Simulation summary

formula & space group & method & result \\
\hline
cubic Sc$_4$Ir$_7$Sn$_6$ & Im-3m & r2SCAN meta-GGA & D(E$_F$) with spin-orbit interaction 0.42 per eV per atom \\
Ta8Mn & I4/mmm & r2SCAN meta-GGA & D(E$_F$) with spin-orbit interaction 1.11 per eV per atom; atomisation energy per atom including spin-orbit effects 7.02 eV atom⁻¹ \\
Li3Pa2TiSe6 & C2/m & r2SCAN meta-GGA & D(E$_F$) with spin-orbit interaction 0.35 per eV per atom \\
tetragonal AcSbS & P4/nmm & r²SCAN+rVV10 & D(E$_F$) with spin-orbit interaction 0.09 per eV per atom \\
hexagonal Ti$_5$MnSn$_3$ & P6$_3$/mcm & r2SCAN meta-GGA & D(E$_F$) with spin-orbit interaction 0.82 per eV per atom \\
orthorhombic Hf$_2$ZrIrAg$_2$Al$_3$ & Amm2 & r2SCAN meta-GGA & D(E$_F$) with spin-orbit interaction 0.60 per eV per atom \\
tetragonal Sr$_2$InBi$_4$ & I4/mmm & r²SCAN+rVV10 & D(E$_F$) with spin-orbit interaction 0.43 per eV per atom \\
orthorhombic Mg$_2$Rh$_3$Sb & Cmmm & r2SCAN meta-GGA & D(E$_F$) with spin-orbit interaction 0.40 per eV per atom \\
tetragonal La$_5$IrS$_4$ & I4/m & r²SCAN+rVV10 & D(E$_F$) with spin-orbit interaction 0.83 per eV per atom; atomisation energy per atom including spin-orbit effects 6.08 eV atom⁻¹ \\
tetragonal Rh$_4$IrIn$_5$ & P4/mmm & r2SCAN meta-GGA & D(E$_F$) with spin-orbit interaction 0.31 per eV per atom \\
cubic ThAg$_5$ & F-43m & r2SCAN meta-GGA & D(E$_F$) with spin-orbit interaction 0.63 per eV per atom \\
AuAg$_{6}$Te$_{4}$ & Cm & r²SCAN+rVV10 & D(E$_F$) with spin-orbit interaction 0.49 per eV per atom \\
tetragonal Hf$_2$FeIn & P4/mmm & r2SCAN meta-GGA & D(E$_F$) with spin-orbit interaction 0.35 per eV per atom \\
tetragonal Ba$_2$Pd$_4$SnBi$_3$ & P-4m2 & r²SCAN+rVV10 & D(E$_F$) with spin-orbit interaction 0.53 per eV per atom \\
tetragonal Ag$_4$Au$_5$Sn & P4/mmm & r2SCAN meta-GGA & D(E$_F$) with spin-orbit interaction 0.28 per eV per atom \\
WRuRhIr & Pmmm & r2SCAN meta-GGA & D(E$_F$) with spin-orbit interaction 0.41 per eV per atom; atomisation energy per atom including spin-orbit effects 6.58 eV atom⁻¹ \\
tetragonal La$_2$MgAu$_3$Zn$_4$ & P-4m2 & r2SCAN meta-GGA & D(E$_F$) with spin-orbit interaction 0.60 per eV per atom \\
tetragonal NiPt$_4$CuGa$_2$ & P4/mmm & r2SCAN meta-GGA & D(E$_F$) with spin-orbit interaction 0.47 per eV per atom \\
cubic U$_4$Os$_7$Ge$_6$ & Im-3m & r2SCAN meta-GGA & D(E$_F$) with spin-orbit interaction 1.08 per eV per atom \\
rhombohedral AgBi$_2$PdO$_6$ & R3 & r2SCAN meta-GGA & D(E$_F$) with spin-orbit interaction 0.21 per eV per atom \\
orthorhombic La$_2$Au$_3$Zn$_2$ & Cmcm & r2SCAN meta-GGA & D(E$_F$) with spin-orbit interaction 0.60 per eV per atom \\
TmPt2Sn & P63/mmc & r2SCAN meta-GGA & D(E$_F$) with spin-orbit interaction 0.41 per eV per atom \\
orthorhombic MgPtGe & Pnma & r2SCAN meta-GGA & D(E$_F$) with spin-orbit interaction 0.30 per eV per atom \\
orthorhombic Hf$_2$CuGe$_4$ & Cmcm & r2SCAN meta-GGA & D(E$_F$) with spin-orbit interaction 0.26 per eV per atom \\